Computed values

r2SCAN predicts that Ti$_2$CN (10$\bar{1}$0) (R$\bar{3}$m, No. 166) (5.2 Å film) has an E$_{vac}$ − E$_F$ of 4.02 eV.
LDA predicts that Ni$_2$B (101) (I4/mcm, No. 140) (8.1 Å film) has an E$_{vac}$ − E$_F$ of 5.06 eV.
PBEsol predicts that a (100) slab of CaBGeP (about 8 Å thick (on the ordered crystal's own axes), with Si for the outermost Ge) has an E$_{vac}$ − E$_F$ of 3.79 eV.
PBEsol predicts that MnBi (10$\bar{1}$0) (P6$_3$/mmc, No. 194) (11.0 Å film) has an E$_{vac}$ − E$_F$ of 4.32 eV.
WC predicts that tetragonal WSi$_2$ (100) (I4/mmm, No. 139) (6.5 Å film) has an E$_{vac}$ − E$_F$ of 5.00 eV. Experimentally, WSi2 (I4/mmm) has a work function of 4.7 eV (approximate mid-value of reported values).
PBEsol predicts that a (10$\bar{1}$1) slab of TiO (about 7 Å thick, with N for the outermost O) has an E$_{vac}$ − E$_F$ of 3.78 eV.
PBE gives Heusler Ru$_2$FeSi (110) (6.3 Å film) an E$_{vac}$ − E$_F$ of 4.74 eV.
r2SCAN gives P at the Se position (next to 3 Ti) in a sheet of TaTi$_2$Se$_6$ (16.7% P) (remark: doubtful) an E$_{vac}$ − E$_F$ of 5.54 eV.
r2SCAN+D3(BJ) predicts that the (101) surface of AgO (P42/mmc) (11.1 Å film) has an E$_{vac}$ − E$_F$ of 5.53 eV.
PBEsol predicts that K2NiF4-type Sr$_2$VO$_4$ (001) (12.8 Å film) has an E$_{vac}$ − E$_F$ of 1.94 eV.
r2SCAN predicts that AgCu (11$\bar{2}$0) (R$\bar{3}$m, No. 166) (5.5 Å film) has an E$_{vac}$ − E$_F$ of 4.24 eV.
PBEsol predicts that a freestanding sheet of HfTe$_2$ (P$\bar{3}$m1, No. 164) (3 layers) has an E$_{vac}$ − E$_F$ of 4.87 eV.
PBE gives NaCl-type YSb (001) (12.2 Å film) an E$_{vac}$ − E$_F$ of 3.92 eV.
LDA gives the (0001) surface of Zr3N2 (R-3c) (10.5 Å film) an E$_{vac}$ − E$_F$ of 4.79 eV.
PBEsol predicts that ZrTi$_4$N$_5$ (001) (I4/m, No. 87) (8.7 Å film) has an E$_{vac}$ − E$_F$ of 2.76 eV.
LDA gives a (100) slab of MoO$_2$ (about 9 Å thick) (remark: doubtful) an E$_{vac}$ − E$_F$ of 4.82 eV.
PBEsol predicts that a freestanding sheet of HfPtS$_2$Te$_2$ (Pm, No. 6) (1 layer) has an E$_{vac}$ − E$_F$ of 5.30 eV.
r2SCAN predicts that a (001) film of Ba2IrO4 (about 13 Å thick (on the ordered crystal's own axes), with Sr for the outermost Ba) has an E$_{vac}$ − E$_F$ of 2.91 eV.
LDA predicts that TlPb (11$\bar{2}$0) (R$\bar{3}$m, No. 166) (5.1 Å film) has an E$_{vac}$ − E$_F$ of 4.18 eV.
LDA predicts that eta-MgZn$_2$ (10$\bar{1}$0) (P6$_3$/mmc, No. 194) (4.5 Å film) has an E$_{vac}$ − E$_F$ of 3.36 eV.
PBE gives Ag$_2$In$_3$ (10$\bar{1}$0) (P$\bar{3}$m1, No. 164) (12.4 Å film) an E$_{vac}$ − E$_F$ of 4.04 eV.
r2SCAN+rVV10 gives a freestanding sheet of NbSnS$_2$Se$_2$ (Cm, No. 8) (2 layers) an E$_{vac}$ − E$_F$ of 5.64 eV.
PBE+D4 gives a (101) slab of CuO (about 8 Å thick, with S for the outermost O) an E$_{vac}$ − E$_F$ of 5.27 eV.
PBE predicts that D019 MgCd$_3$ (0001) (P6$_3$/mmc, No. 194) (5.1 Å film) has an E$_{vac}$ − E$_F$ of 3.85 eV.
PBE gives ε-FeSi (001) (8.8 Å film) (remark: doubtful) an E$_{vac}$ − E$_F$ of 4.63 eV.
PBEsol predicts that PdSi (001) (P2$_1$3, No. 198) (9.7 Å film) has an E$_{vac}$ − E$_F$ of 4.69 eV.
LDA predicts that B1 ZrN (001) (11.4 Å film) has an E$_{vac}$ − E$_F$ of 2.47 eV. Measurements on ZrN (Fm-3m) find a work function of 3.9 eV.
PBEsol gives CrFeNiCu (110) (P4mm, No. 99) (6.9 Å film) an E$_{vac}$ − E$_F$ of 4.62 eV.
LDA predicts that a (100) slab of HfSi (about 14 Å thick, with Zr for the outermost Hf) has an E$_{vac}$ − E$_F$ of 2.92 eV.
optB88-vdW predicts that D022 NbAl$_3$ (100) (3.8 Å film) has an E$_{vac}$ − E$_F$ of 4.32 eV.
PBEsol gives B1 ScN (001) (15.8 Å film) an E$_{vac}$ − E$_F$ of 3.64 eV.
PW91 predicts that VPtNi (010) (Imm2, No. 44) (7.3 Å film) has an E$_{vac}$ − E$_F$ of 4.29 eV.